Simulation summary

Mo3Si (trimolybdenum silicide) in Pm-3n, S trapped at a vacancy of Mo by PBEsol on rescaled r2SCAN geometries (remark: not checked against measurements) → log₁₀ cv for 50% S trapping at 100 °C (cv in vacancies per host atom) -81.3, log₁₀ cv for 50% S trapping at 400 °C (cv in vacancies per host atom) -45.2, log₁₀ cv for 50% S trapping at 800 °C (cv in vacancies per host atom) -28.4